Computed values

- bulk diffusion of Bi in fcc Cu: RPBE (remark: the same calculation in r2SCAN missed its lab check) activation energy including any defect formation 1.26 eV